Calculated properties

V2RhC [#166] by r2SCAN → bare conduction-electron plasma energy Ep 5.19 eV, smallest principal value of unscreened ħω_p 2.86 eV, lowest plasmon frequency 11.57 eV, plasmonic figure of merit −ε′/ε″ at 633 nm 0.26, opaque-surface solar absorptance α_sol 34 %, T_vis of a 10 nm film 16 %
Cr2AsSe [P-6m2] by r2SCAN → density of states at the Fermi level 0.22 per eV per atom